First-principles data

ordered ZnZr0.5Ti0.5 in P4mm was studied in OFR2, where its ΔEf equals -0.15 eV/atom. Tl3La3Se2STe3 in Cm was studied in OFR2, where its ΔEf equals -1.41 eV/atom. Within r2SCAN+SOC, ordered Hf0.5Ti0.5N in Pmmn is found to have a DOS near EF (about ±0.2 eV) of 0.356 states/eV per atom. Within PET-OMAD-S (machine-learned potential), Ba2ScSbO6 in Fm-3m (+2.25% biaxial strain in the (001) plane) is found to have a volume per atom of 14.2 Å³ per atom. Within PBEsol, HfAu2Rb2S4 in C222 is found to have a ΔEf of -0.98 eV/atom. Cd2OS in P3m1 (at 1 GPa) was studied in r²SCAN (remark: without LO-TO splitting), where its top zone-centre optical mode equals 426 cm^-1. Within BEEF-vdW, PtW3 in P2/m is found to have a calculated band gap of 0.00 eV. Measurements on S (Fddd) at ambient pressure find a band gap of 2.5 eV. Within rVV10, S (sulfur) in Cmme (at 2 GPa) is found to have a calculated band gap of 0.51 eV.